Within HSE12s, the (110) surface of AgCu4 (P4/nmm) (7.6 Å film) is found to have a mean density of states in a window of roughly ±0.2 eV centred on EF of 0.226 states/eV per atom.
A substitutional platinum impurity at the palladium site in La₂PdGe₂ (lanthanum palladium germanide) (C2/m) (sublattice concentration 1/6) was studied in r2SCAN+rVV10, where its mean density of states in a window of roughly ±0.4 eV centred on EF equals 0.539 states/eV per atom.
Within rVV10, a substitutional iodine impurity at the selenium site in BeSe (beryllium selenide) (P4/nmm) (sublattice concentration 1/16) is found to have a substitution energy E_sub of 2.55 eV.
Within RS-DDH, a substitutional phosphorus impurity at the oxygen site in FrSbO₃ (R3̄) (sublattice concentration 1/18) is found to have a calculated widest DOS gap near the Fermi level EF of 3.695 eV, a calculated energy gap between occupied and unoccupied states of 3.695 eV, a net spin magnetic moment per cell of 1 μB and a max. atomic spin moment ms of 0.600 μB.
Within HSEsol, the (010) surface of MnBiSe2Br (Pnma) (8.0 Å film) (remark: not the ground state) is found to have a max. atomic spin moment ms of 4.582 μB.
Pt2Pd2SiGe (P4mm) was studied in r²SCAN, where its calculated VBM–CBM gap equals 0.00 eV.
Neutral sulfur on the selenium site (site 2 of 3) in WMoSSe₃ (Pmm2) (supercell size: 48 atoms, reference: pure elements) was studied in r2SCAN+rVV10, where its E_form equals -0.48 eV.
Within MS2, a neutral Mo vacancy in Ti2TaMoSi4 (Pmm2) (32-atom cell, from the pure elements) (remark: doubtful: it includes the strain energy of another functional's geometry) is found to have an E_form of 2.12 eV.